Computed values

With TASK, we obtain for a near-interfacial H_i defect in a heterostructure of a-Al₂O₃ on bixbyite In₂O₃(001) (d = 4.9 Å from interface 2 into a-Al₂O₃, bonding: 1 O (q = +1), 2 Al (q = -1)) (remark: one site in one model; shallow levels aren't counted) a stable charge state across the band gap of bixbyite In₂O₃ of 1 e.